1. the gas-phase reaction BiEt3 → BiHEt2 + C2H4: PBE0-D3(BJ) (remark: not checked against measurements) activation enthalpy at 298 K (one step) 215.3 kJ/mol, activation entropy at 298 K and 1 bar (one step) 5 J/(mol K)
2. bimolecular gas-phase addition [Ta((CH3)3CN)(N(CH3)2)3] + NH3 → [Ta((CH3)3CNH)(N(CH3)2)3(NH2)]: PBE0-D3(BJ)//ωB97X-D3(BJ) (remark: not checked against measurements) activation enthalpy at 298 K (from separated reactants, singlet path) 48.2 kJ/mol
3. the gas-phase silylation RhH(CO)4 + SiH4 → Rh(SiH3)(CO)4 + H2: PW6B95-D3(BJ)//ωB97X-D3(BJ) (remark: not checked against measurements) activation enthalpy at 298 K (from separated reactants, singlet path) 207.1 kJ/mol
4. the gas-phase reaction Ta(OMe)5 + HF → TaF(OMe)4 + MeOH: ωB97M-V//PBE0-D3(BJ) (remark: not checked against measurements; the reactants first form a complex; a lower saddle may have been missed; the barrier from the reactants' complex may be much higher) activation enthalpy at 298 K (one step, from separated reactants) -35.3 kJ/mol, Gibbs energy of activation at 298 K and 1 bar (one step, from separated reactants) 9 kJ/mol, Gibbs energy of activation at 500 K and 1 bar (one step, from separated reactants) 41 kJ/mol, Gibbs energy of activation at 700 K and 1 bar (one step, from separated reactants) 73 kJ/mol
5. gas-phase reaction C6H5NH2 + Si(OCH3)(OSiH3)3 → Si(OH)(OSiH3)3 + C6H5NHCH3, second reactant: a molecular model of a methoxy group; surface modeled: silica: PBE0-D3(BJ)//ωB97X-D3(BJ) (remark: not checked against measurements) activation enthalpy at 298 K (from separated reactants, singlet path) 263.2 kJ/mol
6. silyl-transfer reaction TiCl4 + SiH2Cl2 → Ti(SiHCl2)Cl3 + HCl in the gas phase: PW6B95-D3(BJ)//ωB97X-D3(BJ) (remark: not checked against measurements) activation enthalpy at 298 K (from separated reactants, singlet path) 184.0 kJ/mol
7. gas-phase reaction BiH2I → BiH + HI: r2SCAN-D4//ωB97M-V (remark: not checked against measurements; the products need a change of spin) activation enthalpy at 298 K (one step) 119.4 kJ/mol
8. gas-phase reaction TeH(OH) → Te + H2O: ωB97M(2)//PBE0-D3(BJ) (remark: not checked against measurements; the products need a change of spin) activation enthalpy at 298 K (one step) 169.5 kJ/mol
9. the gas-phase reaction Hf(NEt2)4 + HF → HfF(NEt2)3 + HNEt2: ωB97M-V//PBE0-D3(BJ) (remark: not checked against measurements; the reactants first form a complex; the barrier from the reactants' complex may be much higher) activation enthalpy at 298 K (one step, from separated reactants) -42.6 kJ/mol, Gibbs energy of activation at 298 K and 1 bar (one step, from separated reactants) 5 kJ/mol, Gibbs energy of activation at 500 K and 1 bar (one step, from separated reactants) 37 kJ/mol, Gibbs energy of activation at 700 K and 1 bar (one step, from separated reactants) 70 kJ/mol
10. ligand-exchange pathway from SiH3N(CH3)2 + AlCl3 to SiH2ClN(CH3)2 + AlHCl2 in the gas phase: PW6B95-D3(BJ)//ωB97X-D3(BJ) (remark: not checked against measurements; the saddle lies below the separated products) activation enthalpy at 298 K (from separated reactants, singlet path) 9.8 kJ/mol
11. addition reaction MoO2Cl2 + H2 → MoH(O)(OH)Cl2 in the gas phase: PW6B95-D3(BJ)//ωB97X-D3(BJ) (remark: not checked against measurements) activation enthalpy at 298 K (from separated reactants, singlet path) 175.8 kJ/mol
12. gas-phase reaction SnCl4 + H2O → SnCl3(OH) + HCl: ωB97M-V//PBE0-D3(BJ) (remark: not checked against measurements; the barrier from the reactants' complex may be much higher) activation enthalpy at 298 K (one step, from separated reactants) 61.1 kJ/mol, Gibbs energy of activation at 298 K and 1 bar (one step, from separated reactants) 100 kJ/mol, Gibbs energy of activation at 500 K and 1 bar (one step, from separated reactants) 127 kJ/mol, Gibbs energy of activation at 700 K and 1 bar (one step, from separated reactants) 153 kJ/mol